Compound, Space group, System, Functional, Remark, Result, measured
K5AgS3, P-62m, -, LDA, doubtful, directional harmonic mean hole mass ⟨1/mh*⟩⁻¹ 3.729 m_e, -
SnTiO3, "Amm2, #38", -, PBEsol, -, directional harmonic mean hole mass ⟨1/mh*⟩⁻¹ 0.435 m_e, -
HfTi3O8, "Immm, #71", +2.4% (001) biaxial strain, r²SCAN, -, "directional harmonic mean hole mass ⟨1/mh*⟩⁻¹ 2.121 m_e; average in-plane normal stress (+ tensile, − compressive) 13.64 GPa", -
Al2InN3, "P-3m1, #164", +1% (0001) biaxial strain, LDA, -, directional harmonic mean hole mass ⟨1/mh*⟩⁻¹ 0.775 m_e, -
rutile ZnF2, "P4_2/mnm, #136", under uniaxial strain of -1.5% in the [001] direction, PBEsol, doubtful, directional harmonic mean hole mass ⟨1/mh*⟩⁻¹ 1.684 m_e, -
27R-SiC, R3m, -1.6% uniaxial strain along [11-20], PBEsol, -, directional harmonic mean hole mass ⟨1/mh*⟩⁻¹ 0.689 m_e; E(ε) − E(0) 4.075 meV/atom; applied uniaxial stress (σ > 0 for tension) -7.767 GPa, "unstrained SiC (6H, P63mc): hole mass 1 m_e (single overall value)"
HfZrTi2O8, "P2, #3", "+1.5% strain along [010], no Poisson relaxation", PBEsol, -, directional harmonic mean hole mass ⟨1/mh*⟩⁻¹ 1.495 m_e; E(ε) − E(0) 1.424 meV/atom; applied uniaxial stress (σ > 0 for tension) 3.195 GPa, -
hexagonal YAlO3, -, "-2.4% strain along [1-100], no Poisson relaxation", PBEsol, -, directional harmonic mean hole mass ⟨1/mh*⟩⁻¹ 1.158 m_e; E(ε) − E(0) 6.058 meV/atom; applied uniaxial stress (σ > 0 for tension) -6.731 GPa, -